Within LAK on r2SCAN geometries, an O atom (bonded to 1 In and 2 Ga; 3.30 Å from the defect) at interstitial H (charge -1; as H on metal; nearest metals In at 1.8 Å, Ga at 2.8 Å, In at 3.1 Å, In at 3.1 Å and Zn at 3.2 Å) in low-density amorphous structure of InGaZnO4 at 4.75 grams per cubic centimetre (remark: such values missed their lab check; a learned potential made the glass; usually not the lowest form at this charge) is found to have a quadrupole coupling C_Q of ¹⁷O of 4.66 MHz.